Crystal	Symmetry	System	measured	Method	Remark	Work function φ [eV]
alpha-WSi2 (100) surface	-	6.5 Å slab	WSi2 (I4/mmm): work function 4.62 eV	WC	-	5.0
AgCo (11-20) surface	P-6m2	5.3 Å slab	-	PBE	-	4.1
rhombohedral Sb	R-3m	(0001) surface, 18.4 Å film	Sb (R-3m): work function 4.7 eV	PBEsol	doubtful: the k-mesh, or the interpolation on it, may be too coarse	4.3
NbTaSi (11-20) surface	P3m1	5.0 Å slab	-	PBE	-	4.1
Ge3Si6C	Cm	(010) surface, 5.6 Å film	-	PBE	-	4.8
bct In (001) surface	-	9.0 Å slab	In (I4/mmm): work function 4.15 eV (polycrystal)	PBEsol	-	4.0
Hf2ZrS6	-	Sb substituting for S (next to 3 Hf) in a sheet, 1 in 18	-	LDA	-	5.7
Hf4C3N (11-20) surface	R-3m	6.6 Å slab	-	PBEsol	-	3.4
Mg (11-20) surface	R-3m	9.6 Å slab	Mg (P63/mmc): work function 3.68 eV (polycrystal, photoelectric)	LDA	-	3.1
Nb2CO (11-20) surface	P-6m2	6.0 Å slab	-	LDA	-	3.9
Mo2W (110) surface	I4/mmm	6.7 Å slab	-	PBEsol	-	4.8
Cu2TiHfGe2 (100) surface	I4mm	7.4 Å slab	-	RPBE	-	4.2
Mo2W2Nb (100) surface	C2/m	13.1 Å slab	-	PBE	-	4.3
Zr2HfN3 (001) surface	Immm	19.4 Å slab	-	PBE	-	3.0
Ag2LiGe	-	(110) film, approx. thickness 9 Å, In instead of the outermost Ag	-	SCAN	-	3.8
YCI	-	sheet	-	revPBE	-	4.3
MoWN2 (10-10) surface	P-3m1	4.9 Å slab	-	PBEsol	-	4.7
AlMoB MAB phase (001) surface	Cmcm	7.7 Å slab	-	PBEsol	-	4.4
BiPb	-	(010) film, thickness ≈ 13 Å, indices referred to the ordered cell	-	PBE+D3(BJ)	-	3.9
Bi3Se4	R-3m	sheet, 2L	-	LDA	-	4.8
monoclinic CoGe (100) surface	-	5.7 Å slab	-	MS2	-	4.5
AgW2 (001) surface	Fmmm	20.8 Å slab	-	WC	-	5.5
HfSeTe	P3m1	sheet, 1L	-	rSCAN	-	4.8
ZnMnPCl	R3m	sheet, 3L	-	LDA	not the ground state; doubtful	5.1